We ran r2SCAN molecular dynamics on the recoil ejection of NH4 from the surface of aminated monoclinic HfO2(001), with 3.8 bridging NH2 and 3.8 bridging OH per nm², then modified (added HCl: 5.7 per nm²) (kick along the outward normal to the group NH4 as a whole, which has no covalent bonds to the surface and whose N lies 0.54 Å below the highest atom, 1.06 nm² cell at 0 K) (remark: not checked against measurements) and found that its estimated asymptotic outward kinetic energy of NH3(ClH) for an initial recoil energy of 1.216 eV is 0.11 eV, its estimated asymptotic outward kinetic energy of NH3(ClH) for an initial recoil energy of 1.677 eV is 0.26 eV, its estimated asymptotic outward kinetic energy of NH3(ClH) for an initial recoil energy of 2.312 eV is 0.41 eV, its estimated asymptotic outward kinetic energy of NH3(ClH) for an initial recoil energy of 2.864 eV is 0.54 eV, its estimated asymptotic outward kinetic energy of NH3(ClH) for an initial recoil energy of 3.188 eV is 0.62 eV and its estimated asymptotic outward kinetic energy of NH4 for an initial recoil energy of 6.728 eV is 0.33 eV.